Simulation summary

| formula | symmetry | system | functional | remark | result | measured |
|---|---|---|---|---|---|---|
| Hf2GaN | P63/mmc | +1.5% uniaxial strain along [1-100] | HSE06 hybrid DFT | - | calculated Eg 0.0 eV | - |
| ordered Ga0.5Al0.5Te | P-6m2 | - | rVV10 | - | atomic volume 32 Å3/atom | - |
| zinc-blende GaN | F-43m | shear strain of +3% between the [110] and [001] directions | r2SCAN meta-GGA | - | calculated Eg 2.1 eV | unstrained GaN (zincblende, F-43m): band gap 3.23 eV (direct, modulated photoreflectance) |
| Ni3Sn-type Ti3In | - | - | DFT (PBEsol) | - | calculated Eg 0.0 eV | - |
| wurtzite InSb | P63mc | -4.5% biaxial strain in the (0001) plane, other dimensions held | r2SCAN meta-GGA | doubtful: two programs disagree under PBEsol | strain-induced change in total energy 53.47 meV per atom | - |
| K2Na2OSe | P4mm | - | DFT (PBEsol) | without LO-TO splitting | top zone-centre optical mode 252 cm-1 | - |
| half-Heusler TiNiGe | - | - | DFT (PBEsol) | - | G_VRH 91.02 GPa; polycrystalline Young's modulus (Hill) 229.8 GPa; C11 266.5 GPa; C12 108.6 GPa; C44 100.1 GPa; maximum zone-centre phonon frequency ω_max of the modelled cell 300.5 cm-1 | - |
| Cd2HgSSe2 | P1 | - | HSE06 hybrid DFT | - | ΔEf -0.6 eV per atom | - |